| Compound | Space group | Theory | Formation energy per atom [eV/atom] | lab value |
|---|---|---|---|---|
| hexagonal PuH$_{3}$ | P6$_{3}$/mmc | r2SCAN | -0.59 | PuH3 (phase not stated): formation enthalpy = -0.358 eV/atom (298 K) |
| CsFeTiSe3 | P21/m | r2SCAN+rVV10 | -1.14 | - |
| RhPd3As2 | Ibam | r2SCAN | -0.39 | - |
| U$_{2}$NiSb$_{4}$ | P$\bar{4}$m2 | r2SCAN+rVV10 | -0.57 | - |
| Sr$_{2}$RhC$_{2}$ | P$\bar{3}$m1 | r2SCAN | -0.29 | - |
| SrCaZnSbP | Cmc2$_{1}$ | r2SCAN+rVV10 | -1.04 | - |
| Sr$_{2}$NiCu$_{3}$Sb$_{4}$ | P$\bar{4}$m2 | r2SCAN | -0.49 | - |
| SrAg$_{2}$PdCl$_{6}$ | P1 | r2SCAN+rVV10 | -1.30 | - |
| Y$_{3}$Mg$_{2}$RhIr$_{2}$Zn | Amm2 | r2SCAN | -0.71 | - |
| Cu$_{2}$MnS$_{3}$ | Cmc2$_{1}$ | r2SCAN | -0.54 | - |
| CrPd$_{5}$Pt$_{2}$ | Pbam | r2SCAN | -0.14 | - |
| MgAu$_{2}$Zn$_{6}$ | C2/m | r2SCAN | -0.17 | - |
| NaMgAuTe$_{2}$ | P2/c | r2SCAN+rVV10 | -0.72 | - |
| SrLaCuRuO6 | Pc | r2SCAN | -2.19 | - |
| ZrFeZn$_{4}$ | F$\bar{4}$3m | r2SCAN | -0.12 | - |
| Y$_{6}$Bi$_{2}$As$_{3}$Te | C2/m | r2SCAN+rVV10 | -1.57 | - |
| Rb$_{2}$K$_{2}$P$_{3}$ | Cmcm | r2SCAN+rVV10 | -0.51 | - |
| Np$_{3}$CmO$_{8}$ | R$\bar{3}$m | r2SCAN | -3.58 | - |
| BiCu$_{3}$O$_{4}$ | Pm$\bar{3}$n | r2SCAN | -0.77 | - |
| CaNi$_{4}$Si$_{2}$ | P4$_{2}$/mnm | r2SCAN | -0.51 | - |
| Cs2SnI4 | I4/mmm | r2SCAN+rVV10 | -1.25 | - |
| Pr6Fe13Sn | I4/mcm | r2SCAN | -0.08 | - |
| CaCu$_{2}$O$_{4}$ | Pbcm | r2SCAN | -1.48 | - |
| Ca$_{2}$NpMoO$_{6}$ | P2$_{1}$/c | r2SCAN+U | -3.02 | - |